Calculated properties

Crystal & Space group & Theory & Result \\
\hline
Ba2Sc2O5 & P4/mmm & r2SCAN+D3(BJ) & lowest zone-center optical phonon frequency (negative if imaginary) 83.26 cm-1; average high-frequency dielectric constant 4.153; directionally averaged long-wavelength refractive index 2.038 \\
ScNbMoGa & P4mm & optB88-vdW & lowest zone-center optical phonon frequency (negative if imaginary) 118.1 cm-1 \\